Computed values

Calculations on TbTe (Fm-3m) (wavelength: 532, thickness: 10) with GGA-PBEsol yield a color coordinate b* of 2, a CIELAB chroma C*ab of 18, a solar absorption efficiency of a flat surface of 45 %, a light transmittance τv of a layer of thickness 10 nm under daylight illumination of 70 %, a bandwidth of hyperbolic dispersion of 0.00 eV and a reflectivity difference ΔR between polarisations at λ = 532 nm of 0 points.